formula, space group, functional, a-axis length [Å], b-axis lattice constant [Å], length of lattice vector c [Å], volumetric mass density [g cm⁻³], mean nearest-neighbour (NN) spacing [Å], average bond length from Te to its 6 closest atoms [Å]
Pb2SrTe3, #12, HSE06 hybrid DFT, 4.656, 6.571, 14.01, 6.857, 3.269, 3.293